{"compound": "Rb2Hg2PdBr8", "space_group": "C2/m", "method": "r2SCAN with spin–orbit coupling", "remark": "The undoped crystal's own electrons and holes change the coefficient by 10 μV/K or more up to 10¹⁸ per cm³ at 900 K, and the second set's often at heavier doping and lower temperature too. Those values hang on the gap, and on giving electrons and holes the same relaxation time. r2SCAN usually makes a gap too narrow. HSE06 gives these bands a gap of 2.71 eV; The holes are so heavy that they may hop rather than move in bands, which the calculation assumes", "S (undoped, highest-σ direction, 900 K) [μV/K]": -936, "Seebeck coefficient S of the undoped material at 900 K along the axis of second-highest conductivity [μV/K]": -666, "S (undoped, third-best conducting axis, 900 K) [μV/K]": 760}